{"compound": "clean surface of Al₂O₃ in the amorphous phase", "system": "surface Al atom (bonded to 3 O, and to Cl of the adsorbate; 0.2 Å below the adsorbate-free surface's top heavy atom) beside reacted ZrCl4 (split into Cl3Zr (on Al and O) and Cl (on Al)), coverage 0.90 per nm²", "method": "r2SCAN+rVV10", "remark": "one small patch, and a learned potential made the glass; other products may be lower", "shortest Al–O bond length [angstrom]": 1.67, "longest Al–O bond length [angstrom]": 1.78, "aluminum–chlorine bond distance to the adsorbate [angstrom]": 2.30}